DFT results

Compound & Symmetry & System & measured & Theory & Remark & Result \\
\hline
Mg6Pt5Ag & - & (001) film, about 14 Å thick ({101} on the underlying tetragonal axes), with Cd for the outermost Mg & - & PBEsol & - & calculated electronic band gap 0.00 eV \\
SnCoGe & F-43m & - & - & MACE-MPA-0 (machine-learned potential) & - & formation energy per atom -0.08 eV atom⁻¹ \\
Ga$_{3}$AlAs$_{2}$Sb$_{2}$ & C2 & substitutional Sn impurity at the Ga site (site 2 of 2), 1 in 12 & - & PET-OMat-S+D3(BJ) (machine-learned potential) & - & substitution energy 0.68 eV \\
Hf$_{5}$In$_{3}$ & Cmmm & neutral In vacancy (next to 8 Hf and 4 In), 32-atom cell & - & TM & - & density of states within about 0.4 eV of the Fermi energy 0.845 states/eV per atom \\
SnGeHf2Br12 & C2/m & - & - & WC & doubtful: it includes the strain energy of another functional's geometry & enthalpy of mixing ΔH$_{mix}$ from the C2/m end members SnHfBr$_{6}$ and GeHfBr$_{6}$ 0.705 meV/atom \\
cubic RbMnCl$_{3}$ & - & - & RbMnCl3 (phase not stated): ordered moment 4.2 μB (for Mn, 4.2 K, from (102) magnetic line, neutron diffraction) & PBEsol & - & maximum atom-resolved spin moment 4.298 μB \\
Ti$_{5}$NiGa$_{4}$ & P4/mmm & - & - & r²SCAN+rVV10 & doubtful: it includes the strain energy of another functional's geometry & formation energy per atom -0.51 eV atom⁻¹ \\
Sc$_{3}$Rh$_{2}$PdGa$_{3}$ (10$\bar{1}$0) & P$\bar{6}$2m & 6.2 Å film & - & vdW-DF2 & - & vacuum work function 3.95 eV \\